Simulation summary

r2SCAN+rVV10 run on BaCuInSe3 (Cmcm, #63) finished: rms displacement at 298 K (In, a) = 0.105 Å, rms displacement at 298 K (In, b) = 0.125 Å, rms displacement at 298 K (In, c) = 0.109 Å, rms displacement at 298 K (Se, a) = 0.109 Å, rms displacement at 298 K (Se, b) = 0.110 Å, rms displacement at 298 K (Se, c) = 0.104 Å
r2SCAN+SOC run on C8H4O4Sn (C2, #5), free carriers (electrons) finished: Seebeck coefficient at 600 K (doping 1e+18 per cm³) = -710 μV/K, Seebeck coefficient at 600 K (doping 1e+19 per cm³) = -512 μV/K, Seebeck coefficient at 600 K (doping 1e+20 per cm³) = -313 μV/K, Seebeck coefficient at 600 K (doping 1e+21 per cm³) = -118 μV/K
DFT (r2SCAN) run on alpha-cristobalite GeO2 finished: highest polar longitudinal frequency = 963 cm-1
DFT (r2SCAN) run on GaTaO4 (C2/m, #12), T = 600 K finished: frequency below which heat is carried in 100 nm grains (50%) = 75 cm-1, frequency below which heat is carried in 100 nm grains (90%) = 358 cm-1
HSE06+SOC run on ordered In0.25Al0.75As (P-43m, #215), p-type carriers finished: highest power factor over relaxation time (with a coefficient of at least 100 microvolt per K, 300 K) = 8.8 ×10¹⁰ W/(m K² s), highest power factor over relaxation time (with a coefficient of at least 100 microvolt per K, 600 K) = 34 ×10¹⁰ W/(m K² s)
DFT (r2SCAN) run on Al2CO (R-3m) finished: band gap's slope at 300 K = -0.42 meV/K, band gap's zero point shift = -393 meV, band gap's shift at 300 K = -449 meV, band gap's change from 0 to 300 K = -56 meV, mean electronic permittivity = 5.40
DFT (r2SCAN) run on LaBiAl2O6 (Imm2, #44) finished: mean on site force constant (La) = 184 N/m, mean on site force constant (Bi) = 189 N/m, mean on site force constant (Al) = 303 N/m, mean on site force constant (O) = 203 N/m
r2SCAN+SOC run on Cu2ZrTe3 (C2/m) (remark: The undoped crystal's own electrons and holes change the coefficient by 10 μV/K or more up to 10¹⁹ per cm³ at 300 K, up to 10²⁰ at 600 K and up to 10²⁰ at 900 K, and the second set's often at heavier doping and lower temperature too. Those values, of which some even have their sign reversed, hang on the overlap, and on giving electrons and holes the same relaxation time. r2SCAN can close a real gap. HSE06 gives these bands a gap of 0.19 eV) finished: undoped Seebeck coefficient (300 K) = -5 μV/K, undoped Seebeck coefficient (600 K) = -8 μV/K, undoped Seebeck coefficient (900 K) = -11 μV/K
DFT (r2SCAN) run on BaErCuS3 (Cmcm, #63) finished: rms displacement at 298 K (Cu, a) = 0.120 Å, rms displacement at 298 K (Cu, b) = 0.111 Å, rms displacement at 298 K (Cu, c) = 0.103 Å, rms displacement at 298 K (S, a) = 0.084 Å, rms displacement at 298 K (S, b) = 0.090 Å, rms displacement at 298 K (S, c) = 0.089 Å
hybrid DFT (HSE06) run on antifluorite K2PtCl6 (Fm-3m, #225) finished: electronic permittivity = 3.21, refractive index = 1.79, birefringence = 0.000, reflectance below the gap = 0.081, electronic polarisability = 22.9 Å³ per formula unit [measured: refractive index = 1.827 (at 577 nm, 298 K)]
DFT (r2SCAN) run on Cs7Au5O2 (Immm) finished: rms displacement along one axis at 298 K (Cs) = 0.187 Å, rms displacement along one axis at 298 K (Au) = 0.213 Å, rms displacement along one axis at 298 K (O) = 0.148 Å
r2SCAN+U run on TlMnF4 (C2/c, #15) finished: rms displacement at 298 K (Tl, a) = 0.164 Å, rms displacement at 298 K (Tl, b) = 0.140 Å, rms displacement at 298 K (Tl, c) = 0.184 Å, rms displacement at 298 K (Mn, a) = 0.099 Å, rms displacement at 298 K (Mn, b) = 0.092 Å, rms displacement at 298 K (Mn, c) = 0.095 Å
DFT (r2SCAN) run on PdGeS (Pca21, #29) finished: highest phonon frequency = 361 cm-1, highest longitudinal phonon frequency at gamma = 354 cm-1, mean phonon frequency = 214 cm-1, Debye temperature of the mean phonon frequency = 410 K, widest phonon gap = 28 cm-1, zero point energy = 39.7 meV/atom
r2SCAN+rVV10 run on Sr5SnSe6 (C2/m, #12) (remark: without LO-TO splitting) finished: highest zone-center phonon = 165 cm-1
r2SCAN+SOC run on Cu4SnP10 (R3m), holes (remark: The undoped crystal's own electrons and holes change the coefficient by 10 μV/K or more up to 10¹⁸ per cm³ at 600 K and up to 10¹⁹ at 900 K, and the second set's often at heavier doping and lower temperature too. Those values, of which some even have their sign reversed, hang on the gap, and on giving electrons and holes the same relaxation time. r2SCAN usually makes a gap too narrow. HSE06 gives these bands a gap of 1.04 eV) finished: Seebeck coefficient at 900 K (doping 1e+18 per cm³) = -134 μV/K, Seebeck coefficient at 900 K (doping 1e+19 per cm³) = 424 μV/K, Seebeck coefficient at 900 K (doping 1e+20 per cm³) = 367 μV/K, Seebeck coefficient at 900 K (doping 1e+21 per cm³) = 183 μV/K
DFT (r2SCAN) run on cementite-type Pd3Si finished: superconducting temperature at other mu star (0.10) = 0.00 K, superconducting temperature at other mu star (0.16) = 0.00 K